DFT results

* Rb4FrI5 (space group R-3m): r2SCAN+rVV10 shifted to the HSE06 gap absorption threshold for vertical transitions at α = 1 μm⁻¹ 4.81 eV, calculated energy difference ΔE (absorption onset minus band gap) 0.02 eV, absorption threshold for vertical transitions at α = 10 μm⁻¹ 5.58 eV, 589 nm absorption coefficient due to k-conserving transitions 0.00 per μm, ideal solar conversion efficiency of a 0.5 micron thick PV cell without phonon-assisted absorption 0.0 %